rev-vdW-DF2 predicts that the (001) face of Pd<sub>8</sub>AuSn<sub>2</sub> in Immm (6.0 Å thin film) has an electronic DOS in a window of about ±0.2 eV centered on the Fermi energy of 0.941 states/eV per atom. LDA predicts that the (001) face of ZrCoSi in Pnma (17.6 Å thin film) has an electronic DOS in a window of about ±0.2 eV centered on the Fermi energy of 0.818 states/eV per atom. mTASK gives Ta<sub>2</sub>Pt in I4/mcm an electronic DOS in a window of about ±0.2 eV centered on the Fermi energy of 0.549 states/eV per atom. PBEsol predicts that the (001) face of Hf<sub>2</sub>Sn in I4/mmm (19.2 Å thin film) has an electronic DOS in a window of about ±0.2 eV centered on the Fermi energy of 1.026 states/eV per atom. HSE06 predicts that the (10-11) surface of Ta6V7 in R-3m (12.8 Å film) has an electronic DOS in a window of about ±0.2 eV centered on the Fermi energy of 0.657 states/eV per atom. r2SCAN+SOC gives the (11-20) face of Ta<sub>4</sub>SnC<sub>2</sub>P in P-6m2 (6.5 Å thin film) an electronic DOS in a window of about ±0.2 eV centered on the Fermi energy of 0.436 states/eV per atom. WC predicts that Pd<sub>3</sub>ZnIn<sub>2</sub> in P4/mmm has an electronic DOS in a window of about ±0.2 eV centered on the Fermi energy of 0.360 states/eV per atom. rev-vdW-DF2 predicts that Ru<sub>2</sub>CoNiAl<sub>4</sub> in I4/mmm has an electronic DOS in a window of about ±0.2 eV centered on the Fermi energy of 0.497 states/eV per atom.